DFT results

tetragonal Cu₂S₄V (P4̄2m), biaxial ε∥ = +0.8%, (001) plane
functional: HSE06+D3(BJ)
near-Fermi-level density of states (DOS, window half-width ≈ 0.2 eV): 0.583 states/eV per atom
elastic strain energy: 0.779 meV/atom
average in-plane stress (tensile positive): 0.859 GPa

rhombohedral NSc₂ (R3̄m)
functional: rMS-RPBEl
formation enthalpy: -1.17 eV/atom